{"compound": "sapphire (aluminum(III) oxide)", "system": "pair made of a C atom occupying an O lattice site and an Y atom occupying an Al lattice site, charge-state-specific ground-state geometry", "method": "HSE06", "remark": "the supercell may bias an open shell's anisotropy; not checked against measurements", "thermodynamic transition level ε(0/-1) relative to the valence band maximum at a hydrostatic volumetric strain of -1.5% [eV]": 3.983, "thermodynamic transition level ε(0/-1) relative to the valence band maximum at a hydrostatic volumetric strain of +1.5% [eV]": 3.886, "ε(0/-1) − E_VBM at -2% biaxial (001) strain [eV]": 4.017, "ε(0/-1) − E_VBM at +2% biaxial (001) strain [eV]": 3.647, "ε(0/-1) − E_VBM for the lowest-energy orientation under [100] uniaxial stress at -1% strain [eV]": 3.966, "ε(0/-1) − E_VBM for the lowest-energy orientation under [100] uniaxial stress at +1% strain [eV]": 3.904}
{"compound": "4H-carborundum", "system": "pair made of a Ga atom occupying a Si lattice site and a vanadium atom occupying a Si lattice site, charge-state-specific ground-state geometry", "method": "HSE06", "remark": "the pair may not be bound; not checked against measurements", "thermodynamic transition level ε(-1/-2) relative to the valence band maximum at a hydrostatic volumetric strain of -1.5% [eV]": 2.656, "thermodynamic transition level ε(-1/-2) relative to the valence band maximum at a hydrostatic volumetric strain of +1.5% [eV]": 2.535, "ε(-1/-2) − E_VBM at -2% biaxial (001) strain [eV]": 2.670, "ε(-1/-2) − E_VBM at +2% biaxial (001) strain [eV]": 2.349, "ε(-1/-2) − E_VBM for the lowest-energy orientation under [100] uniaxial stress at -1% strain [eV]": 2.567, "ε(-1/-2) − E_VBM for the lowest-energy orientation under [100] uniaxial stress at +1% strain [eV]": 2.533}